{"compound": "Cu3Ir3V2", "space_group": "P-6m2", "method": "HSE06", "near-Fermi-level density of states (DOS, window half-width ≈ 0.2 eV) [states/eV per atom]": 0.399}
{"compound": "Hf2NSn", "space_group": "R3m", "method": "r²SCAN", "resistivity–mean free path product in the basal plane [10⁻¹⁶ Ω m²]": 10.13, "c-axis resistivity–mean free path product [10⁻¹⁶ Ω m²]": 31.98}
{"compound": "Ge2Sn3", "space_group": "R3m", "system": "+4.5% biaxial strain in the (0001) plane", "method": "r²SCAN", "ε⊥ (normal to the (0001) plane) [%]": -1.942}
{"compound": "NTi", "space_group": "Cmcm", "system": "constrained to the MoN lattice", "method": "r²SCAN", "electron-phonon coupling constant λ": 0.683, "300 K electron mean free path [nm]": 2.639}
{"compound": "InPd2Pt", "space_group": "P4/mmm", "method": "SOGGA11", "elastic-constant Debye temperature TD [K]": 258.2}
{"compound": "Hf3Rh6Zn2Ga", "space_group": "Immm", "system": "at 5 GPa", "method": "PBEsol", "minimum optical phonon frequency ω_min at the Γ point (imaginary modes negative) [cm⁻¹]": 86.26}
{"compound": "AuGe", "space_group": "P63/mmc", "method": "MACE-MPA-0 (machine-learned potential)", "minimum optical phonon frequency ω_min at the Γ point (imaginary modes negative) [cm⁻¹]": 32.70}
{"compound": "TiAuSi2", "space_group": "P4/mmm", "method": "PBEsol", "mean atomic volume [Å³/atom]": 14.7}
{"compound": "Li2ReCl6", "space_group": "R-3", "method": "HSE06+D3(BJ)", "Voigt–Reuss–Hill shear modulus [GPa]": 12.23, "E_Hill [GPa]": 30.57, "second-order elastic constant C11 [GPa]": 54.93, "second-order elastic constant C12 [GPa]": 13.88, "second-order elastic constant C13 [GPa]": 7.18, "second-order elastic constant C33 [GPa]": 28.50}
{"compound": "BaCuInSn", "space_group": "R3m", "system": "on the lattice of BaPdInSn", "method": "r²SCAN", "300 K lattice-scattering resistivity in the basal plane [μΩ·cm]": 44.99, "c-axis resistivity due to electron-phonon scattering at 300 K [μΩ·cm]": 106.3, "electron-phonon coupling constant λ": 0.346, "300 K electron mean free path [nm]": 8.257}
{"compound": "CdS", "space_group": "R3m", "method": "PBEsol+U", "calculated smallest valence-to-conduction band gap at the same k-point [eV]": 1.009, "lab value": "CdS (hexagonal, P63mc): band gap 2.42 eV"}
{"compound": "B4BiP2Sb", "space_group": "P-4m2", "method": "HISS", "calculated smallest valence-to-conduction band gap at the same k-point [eV]": 1.293, "hole eff. mass (directional harmonic avg.) [m_e]": 0.226, "Voigt–Reuss–Hill shear modulus [GPa]": 123.1, "E_Hill [GPa]": 284.2, "second-order elastic constant C11 [GPa]": 321.9, "second-order elastic constant C12 [GPa]": 18.72}
{"compound": "BeMgS4Zn2", "space_group": "P3m1", "method": "PET-OMat-S (machine-learned potential)", "heat of formation [eV/atom]": -0.97}
{"compound": "C4MoTi4W", "space_group": "Pm", "system": "+1.5% (001) biaxial strain", "method": "PET-MAD-S 1.6 (machine-learned potential)", "elastic strain energy [meV/atom]": 6.418, "average in-plane stress (tensile positive) [GPa]": 5.780}
{"compound": "C3GeSi5Sn3", "space_group": "Cm", "system": "+3% (001) biaxial strain", "method": "HISS+SOC", "calculated Eg [eV]": 0.47}
{"compound": "Ba2PtAu", "space_group": "Amm2", "system": "at 3 GPa", "method": "PBEsol", "near-Fermi-level density of states (DOS, window half-width ≈ 0.2 eV) [states/eV per atom]": 0.541, "avg. Fermi velocity vF [10⁵ m/s]": 5.323}